| Crystal | Space group | System | Theory | Distance from the Ar atom to its nearest neighbour, Ti (charge +4) [Å] |
|---|---|---|---|---|
| rhombohedral BaTiO₃ | R3m, No. 160 | Arᵢ | DD-RSH-CAM | 2.39 |